Computed values

HSE06 run on Ti6Sn2O in Fm-3m, (111) surface, 9.5 Å film finished: vacuum work function = 4.28 eV
r2SCAN+SOC run on Mg₄Pt₂PdAu in R3̄m, No. 166, (101̄0) slab, 5.2 Å thick film finished: vacuum work function = 3.98 eV